Computed values

We ran GGA-PBE on PdPtSbNa in P3m1, No. 156 and found that its density is 8.718 g/cm³, its mean distance to the nearest neighbour is 2.730 Å, its lattice constant a is 4.215 Å, its lattice constant c is 5.523 Å and its mean distance from the Na site to its 6 nearest neighbours is 2.811 Å.
We ran PBE+U on GdFe2Ga9 in P6/mmm and found that its largest spin moment on one atom is 6.990 μB.